1. Co4Ni (Immm), (010) facet, 5.2 Å thick layer: r²SCAN DOS near EF (about ±0.2 eV) 0.875 states/eV per atom, spin polarisation of the electronic states near the Fermi level -65.78 %, largest local magnetic moment (spin contribution) 2.014 Bohr magnetons